First-principles data

Task: estimate the r2SCAN+rVV10 on rescaled r2SCAN geometries result for a neutral vacant N site (Vac<sub>N</sub>) in Ta<sub>2</sub>N (ditantalum nitride) (space group P-31m) (most favorable of the nonequivalent N sites, with pure N as the reference for the removed atom) (remark: not checked against measurements).
Answer: formation energy 3.51 eV

Q: What does ωB97M-V/SMD//B3LYP-D4 give for the third intermediate in the aqueous cleavage of the Hf-O bond of Hf(OH)3-OHf(OH)3 (a cluster model of HfO2) by HF2⁻ (1 further explicit water, etchant at 1 mol/L, a path on which the metal first binds the new group; at this point: with the bond whole and a new group other than water on the metal)?
A: The Wiberg bond order (WBO) of the hafnium–oxygen bond to the leaving group is 0.49, the central Hf atomic charge (IAO) is 1.78 e and the partial charge on the leaving oxygen from intrinsic atomic orbital analysis is -0.82 e.

Task: estimate the PBEsol result for ZrO<sub>2</sub> (Pca2₁) (stress-free, uniform polarization reversal with the polar and spacer layers swapping roles) (remark: the same calculation in r2SCAN+rVV10 missed its lab check; another path to the same state is lower; real films switch at far lower fields).
Answer: ideal coercive field from the steepest point of the switching energy profile, forward 16.6 MV/cm and intrinsic switching field from the maximum slope of the energy path, backward 16.7 MV/cm

Q: What does B2GP-PLYP-D3(BJ)//ωB97X-D3(BJ) give for the gas-phase DEA channel RuH(PF<sub>3</sub>)<sub>2</sub> + e⁻ → RuH(PF<sub>3</sub>)⁻ + PF<sub>3</sub> (remark: not checked against measurements)?
A: The reaction threshold energy from thermochemistry at 0 K is 0.47 eV.